When Cu$_2$ZnSiTe$_2$Se$_2$ in C2 is calculated with r²SCAN, the energy separation ΔE to the next valence band is 0.00 eV.
When beta-BaZn$_2$P$_2$ is calculated with r²SCAN, the energy separation ΔE to the next valence band is 0.13 eV.
We ran r2SCAN+rVV10 on K3NdSm2S6 in C2/m and found that its energy separation ΔE to the next valence band is 0.00 eV.
We ran r²SCAN on carborundum in P4$_2$/mnm and found that its energy separation ΔE to the next valence band is 0.00 eV.
We ran r²SCAN on Ca$_2$VO$_4$Br in Pbcm and found that its energy separation ΔE to the next valence band is 0.00 eV.
We ran r2SCAN+rVV10 on Na$_2$LaTmTe$_4$ in P2/m and found that its energy separation ΔE to the next valence band is 0.00 eV.
We ran r2SCAN+rVV10 on Ag$_2$GaAlTe$_4$ in I$\bar{4}$ and found that its energy separation ΔE to the next valence band is 0.12 eV.
We ran r2SCAN+rVV10 on K$_2$LaYTe$_4$ in P2/m and found that its energy separation ΔE to the next valence band is 0.00 eV.
We ran r2SCAN+rVV10 on LiAgI$_2$ in P3m1 and found that its energy separation ΔE to the next valence band is 0.00 eV.
We ran r2SCAN+rVV10 on CsIn$_3$Br$_8$ in P$\bar{3}$m1 and found that its energy separation ΔE to the next valence band is 0.76 eV.
We ran r2SCAN+rVV10 on Cd$_4$ZnTe$_5$ in R3m and found that its energy separation ΔE to the next valence band is 0.00 eV.
When magnesium tin nitride in I$\bar{4}$2d is calculated with r²SCAN, the energy separation ΔE to the next valence band is 0.00 eV.
We ran r2SCAN+rVV10 on CsRbZn$_2$Sb$_2$ in P$\bar{3}$m1 and found that its energy separation ΔE to the next valence band is 0.00 eV.
When C7H14ClNO2 in P21/m is calculated with r2SCAN+rVV10, the energy separation ΔE to the next valence band is 0.00 eV.
When CsTl(SO$_4$)$_2$ in R$\bar{3}$ is calculated with r²SCAN, the energy separation ΔE to the next valence band is 0.00 eV.
When Rb$_2$N$_2$Te in C2/c is calculated with r2SCAN+rVV10, the energy separation ΔE to the next valence band is 0.00 eV.